monoclinic hafnium oxide in P2_1/c, monoclinic, complex formed by H in an interstitial position and substitutional C on the O site, charge 0, spin 1/2, on the O site with 3 Hf at a mean 2.08 Å, about C1 symmetry, nucleus: Hf with 6 O at 2.08 to 2.21 Å, 1 C at 2.18 Å and 1 H at 2.24 Å, 2.18 Å from the atom with the most spin by PBEsol on HSE06 geometries (remark: this charge is never the stable one; the isotropic part lacks core polarization) → ¹⁷⁷Hf Fermi contact hyperfine interaction 22.1 MHz, ¹⁷⁷Hf anisotropic hyperfine parameter b (A∥ = a + 2b) 3.51 MHz